First-principles data

Task: estimate the PBEsol result for a substitutional P impurity at the O site in ScCaAsO (Pmma, #51) (1 in every 8 substituted).
Answer: electronic DOS in a window of about ±0.4 eV centered on the Fermi energy 0.228 states/eV per atom

Q: What does TM give for a substitutional Sn impurity at the Si site (9-fold site) in Rh6BaSi4 (P-6m2, #187) (dopant: Sn, 25%)?
A: The electronic DOS in a window of about ±0.4 eV centered on the Fermi energy is 0.390 states/eV per atom.

Q: What does PBEsol give for a substitutional Bi impurity at the Sb site in GaHf6Sb2 (P-62m, #189) (1 in every 6 substituted)?
A: The electronic DOS in a window of about ±0.4 eV centered on the Fermi energy is 0.395 states/eV per atom.

Task: estimate the LDA (VWN) result for a substitutional Ni impurity at the Rh site (site 1 of 2) in Co7Rh3 (P-6m2, #187) (dopant: Ni, 16.7%).
Answer: electronic DOS in a window of about ±0.4 eV centered on the Fermi energy 1.241 states/eV per atom, spin polarization around the Fermi energy -14.06 %, cell spin magnetic moment 25.98 μB and maximum local spin moment 1.716 μB

Task: estimate the optB88-vdW result for the neutral Cr vacancy (next to 3 Cr, 5 Mo and 6 W) in CrMoW (P3m1, #156) (supercell of 36 atoms).
Answer: electronic DOS in a window of about ±0.4 eV centered on the Fermi energy 0.658 states/eV per atom

Task: estimate the PBEsol result for Ca substituting for Mg in MgZrRhZn (F-43m) (1 in 8).
Answer: electronic DOS in a window of about ±0.4 eV centered on the Fermi energy 0.635 states/eV per atom

Task: estimate the PBEsol result for Sr2TiOsO6 (Fm-3m).
Answer: electronic DOS in a window of about ±0.4 eV centered on the Fermi energy 0.455 states/eV per atom

Q: What does HSE06 give for GaAl4Pt (P4/mmm, #123)?
A: The electronic DOS in a window of about ±0.4 eV centered on the Fermi energy is 0.233 states/eV per atom.

Task: estimate the r2SCAN result for a substitutional Rh impurity at the Zr site (6-fold site) in hexagonal ZrO (1 in every 18 substituted).
Answer: electronic DOS in a window of about ±0.4 eV centered on the Fermi energy 0.213 states/eV per atom

Task: estimate the r2SCAN+D3(BJ) result for TiZr3Te8 (C2/m, #12).
Answer: electronic DOS in a window of about ±0.4 eV centered on the Fermi energy 0.312 states/eV per atom

Q: What does PBEsol give for a substitutional Ir impurity at the Pt site in PtRh2 (P-3m1, #164) (1 in every 9 substituted)?
A: The electronic DOS in a window of about ±0.4 eV centered on the Fermi energy is 1.484 states/eV per atom.

Q: What does r2SCAN give for a neutral Ag-on-In antisite defect (4-fold site) in AlIn3Ag4Sr2 (P-4m2, #115) (supercell of 30 atoms)?
A: The electronic DOS in a window of about ±0.4 eV centered on the Fermi energy is 0.468 states/eV per atom.